First-principles data

| formula | space group | case | method | average volume per atom [Å³ per atom] |
|---|---|---|---|---|
| Au10SrBa | P6/mmm | - | PBEsol | 21 |
| Cu2RbKF6 | Fm-3m | - | PBE | 14 |
| HfCaO2Se | Amm2 | at 10 gigapascals | vdW-DF-cx | 16 |
| Ni8CoFe3 | Pmmm | -3.6% equibiaxial strain in (001) | MEAM (force field) | 11 |